Computed values

| crystal | symmetry | system | functional | remark | γ_surf [J/m²] |
|---|---|---|---|---|---|
| Ag4SrGe2 | Cmmm | (151) surface | r²SCAN | - | 0.82 |
| La3CS2 | C2/m | (10-1) surface | r²SCAN | - | 0.64 |
| SrNi2P4 | Fddd | (111) surface, no spin | r²SCAN | - | 0.88 |
| PrGeSi | Imma | (103) surface | r²SCAN | - | 0.70 |
| SnAu2Na2 | C2/c | (110) surface | r²SCAN | - | 0.47 |
| In2Co21B6 | Fm-3m | (111) surface | r²SCAN | - | 2.07 |
| GaAg2Te3 | Cc | (22-1) surface | r2SCAN+rVV10 | - | 0.43 |
| Cu4BaAs3 | P4/mmm | (103) surface | r²SCAN | - | 0.61 |
| Cr5B3 | I4/mcm | (213) surface, spin polarization neglected | r²SCAN | - | 3.44 |
| Dy2BC | C2/m | (40-1) surface | r²SCAN | - | 1.36 |
| MoLaO4 | P21/c | (100) surface | r²SCAN | perhaps lowered by a distortion | 0.50 |
| tetragonal double perovskite GaSr2SbO6 | - | (103) surface | r2SCAN+rVV10 | may be polar | 1.62 |
| Mo2ScRbO8 | P-3m1 | (10-13) surface | r2SCAN+rVV10 | - | 0.46 |
| SnLi2Se3 | Cc | (100) surface | r2SCAN+rVV10 | - | 0.39 |
| Zr2Pd3Cd | P4/mmm | (001) surface | r²SCAN | - | 1.14 |
| double perovskite WCa3O6 | - | (11-1) surface | r2SCAN+rVV10 | - | 1.37 |